1. La3PtSn (Pnma), (001) surface: r²SCAN+rVV10 surface energy 1.01 J/m²
2. filled beta-Mn-type Mo₃Ni₂N, (100) slab, no spin: r2SCAN meta-GGA work function 4.42 eV
3. MnNiSi2 (P21): r²SCAN+rVV10 density 6.30 g/cm³, energy above competing phases 20 meV/atom, cohesive energy 4.92 eV/atom, states at Fermi level 0.18 per eV per atom
4. B1 Ca3 N3 (P4/mmm): r2SCAN meta-GGA formation energy -1.27 eV per atom
5. Al3 Mn4 Ti2 (P-3m1), (11-20) slab: r2SCAN meta-GGA surface energy 1.69 J/m²
6. Cd2 S1 Se1 (I-42d): HSE06 hybrid DFT calculated band gap 1.79 eV
7. LuFe2Co (R-3m), (11-26) surface: r2SCAN meta-GGA surface energy 1.99 J/m²
8. NaNb3O8 (P21/m): r2SCAN meta-GGA electronic permittivity by r2SCAN 3.29
9. Rb16Li8GaAl7H48 (C2/m): r²SCANh calculated band gap with spin-orbit coupling 3.39 eV, density 2.48 g/cm³, energy above competing phases 7 meV/atom
10. alpha-P₄S₃, Oᵢ center: the study of a defect in DD-RSH-CAM (with r²SCAN+rVV10's lattice and size correction) defect's donor level by DD-RSH-CAM, below the conduction-band bottom 3.39 eV, defect's acceptor level by DD-RSH-CAM, above the valence-band top 3.72 eV, defect's deepest level by DD-RSH-CAM, from the nearer band edge 0.80 eV
11. Fe3 Sb8 Zn1 (P2/m): r2SCAN meta-GGA calculated band gap 0.00 eV
12. O7 Si2 Sr1 Ti1 (Cmcm): r2SCAN meta-GGA bulk modulus 105 GPa
13. wolframite-type MgWO₄: r2SCAN meta-GGA depth of the self-trapped hole's level 1.91 eV, hole self-trapping energy 0.711 eV
14. B6 Ca1 O18 Sn1 Sr6 (R-3), Clᵢ center: r²SCAN, against HSE06's band edges defect's acceptor level, above the valence-band top 2.15 eV, defect's deepest level, from the nearer band edge 2.15 eV
15. LiHC₂O₂ (P-1): r²SCAN+rVV10 formation energy -1.13 eV per atom
16. Al3 Eu1 Pd2 (P6/mmm), (21-30) slab: r2SCAN meta-GGA surface energy 1.33 J/m²
17. Cd1 Hg5 Sm3 (P6₃/mcm), (10-10) slab: r2SCAN meta-GGA (remark: on the SmHgCd side of (10−10), nearest to Hg and Sm) barrier to splitting gaseous H2 in r2SCAN 0.019 eV
18. F1 Hf1 N1 (P2₁/c): r2SCAN meta-GGA density 9.49 g/cm³, energy above competing phases -56 meV/atom, cohesive energy 6.89 eV/atom
19. Y2Ga3Ge (Pmm2): r²SCAN+rVV10 elongation of the equilibrium shape 1, flatness of the equilibrium shape 1.037, mean surface energy of the equilibrium shape 1.16 J/m², formation energy of a 5 nm particle -0.587 eV per atom, sphericity of the equilibrium shape 0.92
20. Au1 Ni1 Zr1 (Pnma): r2SCAN meta-GGA formation energy -0.50 eV per atom
21. Al7 In1 N8 (Cm): r2SCAN meta-GGA formation energy -1.39 eV per atom
22. Li1 N5 Ti4 (C2/m), (101) slab: the study of adsorption in BEEF-vdW (on RPBE's structures) spread of the adsorption energy of O over BEEF-vdW's ensemble 0.37 eV
23. ThNi4B (P6/mmm), (11-22) surface, no spin: r2SCAN meta-GGA work function 3.79 eV
24. Cd1 Hg2 Te3 (Cmc2₁): r²SCAN+rVV10 shear modulus 13 GPa, Young's modulus 35 GPa